First-principles data

Task: estimate the harmonic transition-state theory on RPBE//rev-vdW-DF2 result for the reaction Si3H8* → SiH3SiHSiH3* + H* on Si-terminated tetragonal MoSi2(112) (remark: the reactant is unbound in this method, so this means little).
Answer: lg(k_fwd/s⁻¹) at 200 °C 8.1, lg(k_fwd/s⁻¹) at 300 °C 8.8 and lg(k_fwd/s⁻¹) at 400 °C 9.3

Q: What does harmonic transition-state theory on r2SCAN+rVV10//rev-vdW-DF2 give for BH2Cl(a) → BH2(a) + Cl(a) on the Mo(110) facet (remark: the same calculation in rev-vdW-DF2 missed its lab check on barriers; the saddle has no imaginary mode on a rigid slab)?
A: The lg(k_fwd/s⁻¹) at 200 °C is 11.6, the lg(k_fwd/s⁻¹) at 300 °C is 11.8, the lg(k_fwd/s⁻¹) at 400 °C is 12.0, the log10 of the reverse rate coefficient in s⁻¹ per surface site at 300 °C, for unit coverages of the reacting species is 1.9 and the log10 of the reactive sticking coefficient at 300 °C is 0.0.